{"compound": "a single Ag adatom at a B step (with a triangular microfacet) of Zn(0001)", "method": "r2SCAN+rVV10", "closest Zn contact distance at the base of the step [angstrom]": 2.59, "Bader net atomic charge at the bottom of the step [e]": -0.16, "absolute Hirshfeld spin moment at the foot of the step [Bohr magnetons]": 0.00}